## TiWPt2Al4 in Pmm2, neutral Pt-on-Al antisite (site 4 of 4), 32-atom cell
r²SCAN results
DOS within ~0.4 eV of E$_F$: 0.582 states/eV per atom

## TiNi$_2$Te$_3$ in No. 11, point defect Nb$_\text{Ti}$, 1-in-4 replacement
r2SCAN+rVV10+SOC results
DOS within ~0.4 eV of E$_F$: 0.728 states/eV per atom

## La9ScSn2 in P4/mmm, Al substituting for Sn, 1 in 4
HISS results
DOS within ~0.4 eV of E$_F$: 1.046 states/eV per atom

## Sn$_3$Ge$_3$Si$_8$ in No. 1, point defect V$_\text{Si}$[0] (site 1 of 8), 42-atom supercell
HSE results
DOS within ~0.4 eV of E$_F$: 0.113 states/eV per atom

## Sn3Ge2Si7 in Cm
GGA-PBEsol results
DOS within ~0.4 eV of E$_F$: 0.135 states/eV per atom

## SrPdZnGe$_2$ in No. 119, point defect In$_\text{Pd}$, 1-in-5 replacement
r2SCAN+rVV10 results
DOS within ~0.4 eV of E$_F$: 0.274 states/eV per atom

## ordered Sn$_{0.5}$Ge$_{0.25}$Si$_{0.25}$ in No. 164, point defect Ge$_\text{Sn}$[0] (next to 1 Ge and 3 Sn), 32-atom supercell
r²SCAN results
DOS within ~0.4 eV of E$_F$: 0.200 states/eV per atom

## CrIrPt$_2$ in No. 123
GAM results
DOS within ~0.4 eV of E$_F$: 1.153 states/eV per atom
spin polarization P close to the Fermi level: 47.88 %
maximum atom-resolved spin moment: 2.786 μ_B